Calculated properties

crystal, space group, system, functional, work function φ [eV]
orthorhombic SnPd, -, "(101) facet, Pd-terminated, with SnPd beneath", r2SCAN meta-GGA, 4.49
Y6C3S2, C2/m, "(001) surface, ending in 3 Y over 3 C", r2SCAN meta-GGA, 3.61
SnAg3Ca4, "R-3m, no. 166", "(0001) facet, Ca-terminated, with Sn beneath", r2SCAN meta-GGA, 2.23
AlPd2Y, "P63/mmc, no. 194", "(10-10) facet, terminated by half a plane of Al, with YPd2 beneath", r2SCAN meta-GGA, 3.76
Au4Pd, "C2/m, no. 12", "(001) facet, Au-terminated, with Au and Pd beneath", r2SCAN meta-GGA, 5.09
ordered CuIn0.5Ga0.5Se2, "I-4, no. 82", "(102) facet, terminated by half a plane of Se, with Cu2InGaSe2 beneath", r2SCAN meta-GGA, 4.87
Al3Mn2, "P4132, no. 213", "(110) facet, terminated by half a plane of Al, with Al beneath", r2SCAN meta-GGA, 4.25
CaPt4Au, F-43m, "(110) surface, ending in CaPt2Au over 2 Pt", r2SCAN meta-GGA, 4.17